DFT results

Formula & System & Functional & Remark & Result \\
\hline
interstitial H in amorphous In-Ga-Zn oxide (In:Ga:Zn = 3:1:2) & 168-atom sample no. 5 & r2SCAN + transition-state theory & a learned potential made the glass; not checked against measurements & D_H/D_D at 100 °C 2.8; D_H/D_D at 200 °C 2.0 \\
H interstitial in an amorphous In-Ga mixed oxide (In:Ga = 1:2 by moles of metal) & 180-atom sample no. 2 & r2SCAN + transition-state theory & a learned potential made the glass; not checked against measurements & D_H/D_D at 100 °C 1.7; D_H/D_D at 200 °C 1.7; D_H/D_D at 300 °C 1.7 \\